Task: estimate the r²SCAN result for Ba1 Ni1 Si1 [#198].
Answer: mean Bader basin volume V_Bader of Ba 26.2 Å3, mean Bader basin volume V_Bader of Ni 18.9 Å3 and mean Bader basin volume V_Bader of Si 22.6 Å3